Simulation summary

Compound; Case; Theory; net atomic charge of copper from intrinsic atomic orbitals [e]; Mean charge on an ammine (NH3) ligand from intrinsic atomic orbital analysis [e]; net IAO charge on the coordinated water molecule [e]; Highest IAO charge on any H atom [e]; Unpaired spin population on the Cu atom
Cu(NH3)5(H2O)³⁺ (aq); octahedral triplet, two unpaired electrons; ωB97M-V/SMD//B3LYP-D4 with no outer waters; 1.63; 0.25; 0.12; 0.442; 0.97